Simulation summary

With DFT (r2SCAN), we obtain for an O atom (bonded to 2 Ga and 1 Zn; 3.02 Å from the defect) at an O vacancy holding one H (charge +1; as H on metal; the missing O was bonded to 2 In and 2 Ga; nearest metals Ga at 1.8 Å, In at 2.1 Å, Ga at 2.3 Å, In at 2.5 Å and In at 3.6 Å) in InGaZnO4 quenched into the amorphous state at 270 K ps⁻¹ (remark: such values missed their lab check; a learned potential made the glass) a ¹⁷O quadrupole coupling C_Q (eQV_zz/h) of 5.04 MHz and an EFG tensor asymmetry of 0.84.
Calculations on an O atom (bonded to 1 In, 2 Ga and 1 Zn at 1.86 to 2.57 Å) in amorphous phase of In-Ga-Zn-O with 2:2:1 cation stoichiometry (melt-quench model no. 8, without defects) with DFT (r2SCAN) (remark: such values missed their lab check; a learned potential made the glass) yield a ¹⁷O quadrupole coupling C_Q (eQV_zz/h) of 3.96 MHz and an EFG tensor asymmetry of 0.44.
Calculations on the band of the bend of OH bonded to two Al (the 3rd highest in wavenumber of 3 such; 2 modes per cell) at the reacting site before the step O-H* + O-HfCl3* → (O)2HfCl2* + HCl (earlier: HfCl4 binds at O-H and loses Cl as HCl) on hydroxylated α-Al2O3(0001), with 15.3 bridging OH per nm² (1.4 nm² cell) with rev-vdW-DF2 (remark: not checked against measurements; less sure, as it couples to atoms that were held) yield an IR band intensity per simulation cell (electric field along the surface normal) of 1.2 km/mol.
Calculations on gaseous GeCl2(OH2) (name: aquadichlorogermanium) with CCSD(T)//ωB97X-D3(BJ) (remark: not checked against measurements) yield a vertical IP of 9.99 eV, an adiabatic ionisation energy of 9.13 eV, an adiabatic electron affinity EA_ad (anion fragments into a weakly bound complex) of 1.38 eV and a vertical photodetachment energy of the anion (loosely associated fragments) of 2.09 eV.
With RPBE//rev-vdW-DF2, we obtain for Cu(hfac)2 adsorbed on Al-terminated θ-CuAl2(001) precovered with 15.9 Al per nm² (1.83 nm² cell, hfac: hexafluoroacetylacetonate) (remark: the same calculation in rev-vdW-DF2 missed its lab check on clean surfaces; it may split as it lands) an adsorption energy E_ads (negative = bound) of -2.34 eV.
With rev-vdW-DF2, we obtain for Ni(CO)4 adsorbed on Al/Ni-terminated NiAl(110) precovered with 3.2 CH3 per nm² (0.94 nm² cell) (remark: it may split as it lands) a net charge of the adsorbed species by Bader analysis of -0.97 e, an adsorption-induced work function change of 0.39 eV and a largest harmonic frequency of the adsorbed species of 2022 cm^-1.
With r²SCAN on r²SCAN+rVV10 geometries, we obtain for the reaction B-O + HF → B-F + H-O of one molecule with one B-O bond in borosilicate glass (BSG) with 4 B atoms per 15 Si atoms (Si30B8O72 cell) (lowest obtained in a survey of bonds of the same type) (remark: barely checked against measurements; the glass is a bond-switching model; probably about 0.2 eV too low, to judge by coupled cluster on molecules) an energy of the transition state with respect to the separated reactants (free molecule and glass) of 0.43 eV.
Calculations on the (Ge_{Si}–N_{O}) defect complex in alpha-quartz SiO2 (charge +1, spin 1, about C1 symmetry, nucleus: Si with 3 O at 1.58 Å and 1 N at 1.81 Å, 1.81 Å from the atom with the most spin) with r²SCAN on HSE06 geometries (remark: the isotropic part lacks core polarization) yield a ²⁹Si isotropic hyperfine coupling constant of 22.7 MHz and a ²⁹Si anisotropic hyperfine parameter b (with A∥ = a + 2b) of -0.24 MHz.